Simulation summary

With HSE06 hybrid DFT, we obtain for hydrogen replacing fluorine (next to 2 Ni and 1 Zn) in SrNi2ZnF8 in #65 (1-in-32 replacement) a net spin moment of the cell of 16 μB and a largest spin moment on one atom of 1.805 μB.
With HSE06 hybrid DFT, we obtain for phosphorus replacing sulfur (next to 3 Hg and 1 Zn) in HgZn3S3Te in #156 (1-in-12 replacement) (remark: doubtful) a net spin moment of the cell of 0.000 μB and a largest spin moment on one atom of 0.000 μB.
With r2SCAN meta-GGA, we obtain for In substituting for Zr in ZrV2O7 in Pa-3 (1 in 4) a net spin moment of the cell of 1 μB and a largest spin moment on one atom of 0.065 μB.
With DD-PBE0, we obtain for the neutral bismuth vacancy in K4Ag2SbBi in #38 (32-atom simulation cell) (remark: doubtful) a net spin moment of the cell of 1 μB.
With GGA-PBEsol, we obtain for tellurium replacing bismuth (site 1 of 2) in CaBiO3 in #146 (1-in-6 replacement) (remark: doubtful) a net spin moment of the cell of 0.123 μB and a largest spin moment on one atom of 0.023 μB.
With GAM, we obtain for arsenic replacing sulfur (next to 4 Zn) in Mg3Zn4S2Se5 in #160 (1-in-6 replacement) a net spin moment of the cell of 1 μB and a largest spin moment on one atom of 0.258 μB.
With r2SCAN+D3(BJ)-ATM, we obtain for neutral tellurium on the gallium site (site 4 of 4) in Ga4TeS3 in #156 (32-atom simulation cell) (remark: doubtful: the moment doesn't fit the electron count, so bands are partly filled on this k-mesh) a net spin moment of the cell of 1.221 μB and a largest spin moment on one atom of 0.196 μB.
With rVV10, we obtain for the neutral iodine vacancy (site 2 of 2) in silver iodide (AgI) in #186 (32-atom simulation cell) (remark: doubtful: the moment doesn't fit the electron count, so bands are partly filled on this k-mesh) a net spin moment of the cell of 0.553 μB and a largest spin moment on one atom of 0.056 μB.